DFT results

DFT (r2SCAN) run on Sr2H3I (space group P-3m1) finished: rms displacement at 298 K (Sr, c) = 0.104 Å, rms displacement at 298 K (Sr, perpendicular to c) = 0.110 Å, rms displacement at 298 K (H, c) = 0.189 Å, rms displacement at 298 K (H, perpendicular to c) = 0.177 Å, rms displacement at 298 K (I, c) = 0.110 Å, rms displacement at 298 K (I, perpendicular to c) = 0.120 Å
DFT (r2SCAN) run on MgGa2TeO6 (space group C2/c) finished: rms displacement at 298 K (Mg, a) = 0.089 Å, rms displacement at 298 K (Mg, b) = 0.079 Å, rms displacement at 298 K (Mg, c) = 0.076 Å, rms displacement at 298 K (Ga, a) = 0.070 Å, rms displacement at 298 K (Ga, b) = 0.080 Å, rms displacement at 298 K (Ga, c) = 0.068 Å
r2SCAN+rVV10 run on BiMgO2F (space group P4mm) finished: rms displacement at 298 K (Bi, c) = 0.088 Å, rms displacement at 298 K (Bi, perpendicular to c) = 0.078 Å, rms displacement at 298 K (Mg, c) = 0.095 Å, rms displacement at 298 K (Mg, perpendicular to c) = 0.077 Å, rms displacement at 298 K (O, c) = 0.111 Å, rms displacement at 298 K (O, perpendicular to c) = 0.077 Å
r2SCAN+rVV10 run on CsLi2Cl3 (space group Pbcn) finished: rms displacement at 298 K (Cl, a) = 0.177 Å, rms displacement at 298 K (Cl, b) = 0.173 Å, rms displacement at 298 K (Cl, c) = 0.157 Å
r2SCAN+U run on Y2FeO5 (space group Pnma) finished: rms displacement at 298 K (Y, a) = 0.071 Å, rms displacement at 298 K (Y, b) = 0.063 Å, rms displacement at 298 K (Y, c) = 0.071 Å, rms displacement at 298 K (Fe, a) = 0.066 Å, rms displacement at 298 K (Fe, b) = 0.065 Å, rms displacement at 298 K (Fe, c) = 0.059 Å
DFT (r2SCAN) run on LiSAF (LiSAF) finished: rms displacement at 298 K (F, c) = 0.133 Å, rms displacement at 298 K (F, perpendicular to c) = 0.125 Å
r2SCAN+rVV10 run on ordered Mg0.4Cd0.2Zn0.4Te (space group I-4m2) finished: rms displacement at 298 K (Mg, c) = 0.133 Å, rms displacement at 298 K (Mg, perpendicular to c) = 0.137 Å, rms displacement at 298 K (Cd, c) = 0.138 Å, rms displacement at 298 K (Cd, perpendicular to c) = 0.143 Å, rms displacement at 298 K (Zn, c) = 0.137 Å, rms displacement at 298 K (Zn, perpendicular to c) = 0.133 Å
DFT (r2SCAN) run on MgMnSc4S8 (space group R3m) finished: rms displacement at 298 K (Mg, c) = 0.103 Å, rms displacement at 298 K (Mg, perpendicular to c) = 0.103 Å, rms displacement at 298 K (Mn, c) = 0.105 Å, rms displacement at 298 K (Mn, perpendicular to c) = 0.122 Å, rms displacement at 298 K (Sc, c) = 0.102 Å, rms displacement at 298 K (Sc, perpendicular to c) = 0.096 Å
DFT (r2SCAN) run on Cs4K2CuSi2O8 (space group P42/mnm) finished: rms displacement at 298 K (Cs, c) = 0.129 Å, rms displacement at 298 K (Cs, perpendicular to c) = 0.145 Å, rms displacement at 298 K (K, c) = 0.134 Å, rms displacement at 298 K (K, perpendicular to c) = 0.127 Å, rms displacement at 298 K (Cu, c) = 0.096 Å, rms displacement at 298 K (Cu, perpendicular to c) = 0.116 Å
r2SCAN+U run on Sr4CrMoO8 (space group C2/m) finished: rms displacement at 298 K (Sr, a) = 0.083 Å, rms displacement at 298 K (Sr, b) = 0.067 Å, rms displacement at 298 K (Sr, c) = 0.083 Å, rms displacement at 298 K (Cr, a) = 0.052 Å, rms displacement at 298 K (Cr, b) = 0.063 Å, rms displacement at 298 K (Cr, c) = 0.052 Å
r2SCAN+rVV10 run on Ge5F12 (space group P21/c) finished: rms displacement at 298 K (Ge, a) = 0.129 Å, rms displacement at 298 K (Ge, b) = 0.131 Å, rms displacement at 298 K (Ge, c) = 0.139 Å, rms displacement at 298 K (F, a) = 0.147 Å, rms displacement at 298 K (F, b) = 0.149 Å, rms displacement at 298 K (F, c) = 0.161 Å
DFT (r2SCAN) run on CuMg2InS4 (space group I-42m) finished: rms displacement at 298 K (Cu, c) = 0.139 Å, rms displacement at 298 K (Cu, perpendicular to c) = 0.133 Å, rms displacement at 298 K (Mg, c) = 0.111 Å, rms displacement at 298 K (Mg, perpendicular to c) = 0.111 Å, rms displacement at 298 K (In, c) = 0.105 Å, rms displacement at 298 K (In, perpendicular to c) = 0.105 Å